Calculated properties

Formula, Space group, Case, Method, Result
orthorhombic Zr3NiO (zirconium nickel oxide), Cmcm, ε_biax = +1% in the (001) plane, r2SCAN meta-GGA, electronic DOS in a window of about ±0.2 eV centered on the Fermi energy 0.682 states/eV per atom; energy difference ΔE with respect to the unstrained lattice 3.038 meV atom⁻¹; mean in-plane stress σ∥ (positive = tensile) 3.006 GPa
tetragonal Co-Sn compound CoSn2, I4/mcm, -, LDA (VWN), electronic DOS in a window of about ±0.2 eV centered on the Fermi energy 0.504 states/eV per atom